First-principles data

At the HSE06 level, C on O's site with added H near the interface of amorphous Al2O3 on amorphous InGaZnO4 (6.3 Å into the amorphous InGaZnO4 from interface 2) (remark: one site in one model; the passivant doesn't stay bonded at the defect; this method missed its lab check) shows an isotropic C-13 hyperfine parameter of the atom with the largest spin population, charge +4 of -10.4 MHz. At the HSE06 level, carbon substituted for silicon near the interface of Al2O3 with the (0001) face of 4H-SiC (Si-terminated (0001) 4H-SiC/Al2O3 interface 1, site 3.4 Å from it on the 4H-SiC side, bonded to 4 C) (remark: one site in one model; this method missed its lab check) shows an isotropic C-13 hyperfine parameter of the atom with the largest spin population, charge +1 of 85.5 MHz. At the HSE06 level, a Si vacancy near the 4H-SiC/nitrided SiO2 interface, polar faces (3.2 Å into the 4H-SiC from interface 1, the Si face, (0001), of 4H-SiC against nitrided SiO2, at a site bonded to 4 C) (remark: one site in one model; this method missed its lab check) shows an isotropic C-13 hyperfine parameter of the atom with the largest spin population, charge -3 of 117.9 MHz. According to HSE06, C_O + H near the a-Al2O3/bixbyite-In2O3(001) interface (a-Al2O3 side of interface 1, d = 0.4 Å) (remark: one site in one model; this method missed its lab check) has an isotropic C-13 hyperfine parameter of the atom with the largest spin population, charge 0 of 76.8 MHz. According to HSE06, C on N's site with added H near the interface of Al2O3 on GaN(0001) (6.1 Å inside GaN from interface 2, Al2O3/GaN on the (000-1) N face) (remark: one site in one model; the passivant doesn't stay bonded at the defect; this method missed its lab check) has an isotropic C-13 hyperfine parameter of the atom with the largest spin population, charge +1 of 34.6 MHz.